DFT results

SnSi₃CGe₃ (space group Pm, monoclinic) by PBEsol -> density of states within about 0.4 eV of the Fermi energy 0.165 states/eV per atom, VRH shear modulus G 44.70 GPa, Young's modulus E in the Hill approximation 113.2 GPa, maximum zone-centre vibrational frequency of the computational cell 609.6 cm^-1, Poisson's ratio νH in the Hill approximation 0.266, empirically estimated Vickers hardness 6.750 GPa
Hf3TaV2 (space group P4mm) by HSEsol -> density of states within about 0.4 eV of the Fermi energy 0.877 states/eV per atom, mixing enthalpy with respect to P4/nmm Ta₂V and P4/nmm Hf₂V 59.33 meV/atom
Ce₃Ni₂O₆ (space group I4/mmm, tetragonal) by TM (remark: doubtful) -> density of states within about 0.4 eV of the Fermi energy 0.893 states/eV per atom, spin polarization ratio near the Fermi energy 70.68 %, maximum site-projected spin moment 0.715 Bohr magnetons
V₄Te₇Se (space group P3m1, trigonal) by HSE06+D3(BJ) (remark: doubtful: the cells may differ in a second way, such as a distortion that only some of them made, so their differences needn't come from the stated change) -> density of states within about 0.4 eV of the Fermi energy 0.287 states/eV per atom